Simulation summary

compound & space group & method & result \\
\hline
Na2UO4 & Pccn & r2SCAN shifted to the HSE06 gap & refractive index at long wavelengths 1.86; electronic permittivity 3.46; refractive index at 589 nm 1.90; birefringence at long wavelengths 0.010; birefringence at 589 nm 0.011; Abbe number 26 \\
Ga4Cu2Mg3 & C2/m & r²SCAN & shear modulus 29.3 GPa; Young's modulus 77.2 GPa; Poisson ratio 0.32; density 5.26 g/cm³; hydrostatic bulk modulus 66.3 GPa; universal anisotropy index 1.8 \\